First-principles data

When the gas-phase dissociative electron attachment e⁻ + TiCl2(NMe2) → TiCl(NMe2)⁻ + Cl is calculated with r2SCAN-D4//ωB97X-D3(BJ) (remark: not checked against measurements; a ground state's spin is unsure), the reaction threshold energy from thermochemistry at 0 K is 4.45 eV. We ran CCSD(T)//ωB97X-D3(BJ) on the gas-phase dissociative electron attachment e⁻ + SeCl(OiPr) → SeCl⁻ + OiPr (remark: not checked against measurements) and found that its reaction threshold energy from thermochemistry at 0 K is 0.07 eV.